DFT results

single N-for-O substitution in amorphous-phase InGaZnO₄, O site, originally CN = 3 with r(O–Ga) = 1.89, 1.89 Å and r(O–In) = 2.20 Å; DD-PBE0 (remark: a learned potential made the glass; not checked against measurements, and a related check on crystals missed; a single hole may be bound too weakly; one site in one model); effective correlation energy U 0.18 eV